Computed values

Q: What does r²SCAN give for the Mn₂V₃O₈(31-1) surface in No. 12?
A: The surface energy is 0.77 J m⁻².

Q: What does r²SCAN give for the NiCu₁₅(10-11) surface in No. 187 (NM calculation)?
A: The surface energy is 1.70 J m⁻².